With r2SCAN+rVV10, we obtain for C5H4N2O3S2 [P-1] an E_f of -0.41 eV atom⁻¹.